Rb4SeTe (space group P4/mmm) by GGA-PBEsol → lowest zone-centre optic mode frequency (negative when imaginary) 47.98 1/cm, average high-frequency dielectric constant 3.478, directionally averaged lattice thermal conductivity κ$_{L}$ at 300 K 1.301 W/(m·K), κ$_{L}$ (⊥ c, 300 K) 1.326 W/(m·K), lattice thermal conductivity in the c direction at 300 K 1.249 W/(m·K), κ$_{l}$,avg (300 K, no isotope scattering) 1.306 W/(m·K)
ZrHf$_{3}$C (space group No. 221) by GGA-PBEsol → mean atomic volume 18.5 Å3/atom
Ga$_{4}$P$_{3}$As (space group No. 156), ε$_{biax}$ = +1% in the (11$\bar{2}$0) plane, all other strains zero by HSE → calculated bandgap energy 1.77 eV; vs measured: GaP0.75As0.25 (alloy, F-43m): band gap 2.12 eV (300 K, indirect, single-crystal epitaxial film, optical measurement)
Ir4PdAuZn6 (space group I4/mmm) by BLYP → calculated bandgap energy 0.00 eV
Be2Zn5S5Te2 (space group R3m) by r²SCAN → formation energy per atom -0.79 eV atom⁻¹
Bi2O3 (space group P-421c) by DD-RSH-CAM+SOC → calculated bandgap energy 3.04 eV; vs measured: band gap 2.58 eV (β, indirect)
MoMn2Al (space group Fm-3m), -3% biaxial strain in the (001) plane by r²SCAN (remark: doubtful) → calculated bandgap energy 0.00 eV
LaAuSi (space group Pmmm) by GGA-PBEsol → formation energy per atom -0.86 eV atom⁻¹
Cd$_{6}$S$_{3}$Se$_{2}$Te (space group No. 115) by B1WC → calculated bandgap energy 1.29 eV
LaInSiSn (space group No. 47) by HSE (remark: doubtful: it includes the strain energy of another functional's geometry) → formation energy per atom -0.40 eV atom⁻¹
AlB2-type ZrB$_{2}$ (space group No. 191), -1% equibiaxial strain in (10$\bar{1}$0) by HSE → electronic density of states near the Fermi level (within about 0.2 eV) 0.081 states/eV per atom, energy relative to the unstrained structure 4.143 meV/atom, ⟨σ$_{∥}$⟩ (tension positive) -6.684 GPa
Cd$_{2}$GeSiN$_{4}$ (space group No. 82) by r²SCAN → D$_{calc}$ 6.396 g/cm^3, mean nearest-neighbour (NN) spacing 1.894 Å, cell length a 4.861 Å, length of lattice vector c 8.387 Å, mean Cd-site bond distance (CN = 4) 2.271 Å
MoHf$_{2}$ (space group No. 139) by r2SCAN+rVV10 → mean atomic volume 19.6 Å3/atom
Tl$_{3}$SbS$_{3}$ (space group No. 8), lattice parameters set to In$_{3}$SbS$_{3}$ values by GGA-PBEsol → lowest zone-centre optic mode frequency (negative when imaginary) -36.13 1/cm
AlGaZnSc (space group No. 47) by GGA-PBEsol → lowest zone-centre optic mode frequency (negative when imaginary) 127.3 1/cm
CdMgGe$_{2}$P$_{4}$ (space group No. 82) by r²SCAN → harmonic average of the effective mass of holes over crystal directions 0.288 m0, G$_{H}$ 37.49 GPa, aggregate Young's modulus Y (VRH) 96.11 GPa, second-order elastic constant C$_{11}$ 113.0 GPa, second-order elastic constant C$_{12}$ 53.56 GPa